Simulation summary

Sr4In3Ge in Amm2 by DFT-r2SCAN → bulk modulus 32 GPa
ScBC in Cmcm by anisotropic Eliashberg theory in r2SCAN → superconducting temperature by anisotropic Eliashberg theory in r2SCAN 0.0 K
Mn2Ni5Ge in Pbam, No. 55, (201) facet by DFT-r2SCAN → work function 4.76 eV
HfSeS in P3m1 by r2SCAN+rVV10 → lattice thermal conductivity along a at 300 K by the Boltzmann equation in r2SCAN 14.50 W/(m K), lattice thermal conductivity along b at 300 K by the Boltzmann equation in r2SCAN 14.50 W/(m K), lattice thermal conductivity along c at 300 K by the Boltzmann equation in r2SCAN 2.39 W/(m K), free path beyond which half of the heat is carried at 300 K by the Boltzmann equation in r2SCAN 71.9 nm, mean lattice thermal conductivity with one isotope of each element at 300 K by the Boltzmann equation in r2SCAN 10.55 W/(m K), share of the heat-carrying phonons' scattering that is by four-phonon collisions at 300 K by the Boltzmann equation in r2SCAN 6.6 %
BaC4O4 in I4/mcm by DFT-r2SCAN → bulk modulus 53 GPa
Sr2BiScO6 in P21/c, No. 14 by DFT-r2SCAN → shear modulus 78 GPa, Young's modulus 197 GPa
Hf2Sn in P63/mmc, No. 194 by DFT-r2SCAN → root-mean-square Fermi velocity 4.37 10⁵ m/s, plasma frequency along a 2.05 eV, plasma frequency along b 2.05 eV, plasma frequency along c 3.32 eV
double perovskite strontium yttrium tantalate by r2SCAN with the gap of HSE06, with independent particles → highest principal refractive index at 633 nm 1.99